Calculated properties

| Formula | Symmetry | System | Method | Quadrupole coupling eQVzz/h of ²⁷Al [MHz] | Net spin on the atom (in its Voronoi cell) [electrons] |
|---|---|---|---|---|---|
| wurtzite AlN | P63mc | O on N's site next to a vacancy of Al, charge 0, spin 1, about Cs symmetry, nucleus: Al with 4 N at 1.87 to 1.89 Å, 1.87 Å from the atom with the most spin, mean of 2 alike, the higher in isotropic coupling's size of 2 such | DD-PBE0 on HSE06 geometries | 2.61 | 0.000 |
| θ-Al2O3 | C2/m | N on O's site, charge 0, spin 1/2, on the O site with 3 Al at a mean 1.79 Å, about Cs symmetry, nucleus: Al with 3 O at 1.75 to 1.79 Å and 1 N at 1.82 Å, 1.82 Å from the atom with the most spin, mean of 2 alike | r2SCAN on HSE06 geometries | 5.59 | 0.002 |